PBE0-D3(BJ)/SMD//B3LYP-D4 with no outer waters run on aqueous conversion of [Sr(C2O4)(OH)(H2O)5]⁻ (distorted dodecahedral, singlet, ligand bound by 2 carboxyl O) to [Sr(C2O4)(OH)(H2O)6]⁻ (square antiprismatic, singlet, ligand bound by 1 carboxyl O), balanced by liquid water; ligand, in any protonation state: oxalate (remark: not checked against measurements) finished: standard Gibbs energy change at 25 °C = 7.0 kJ/mol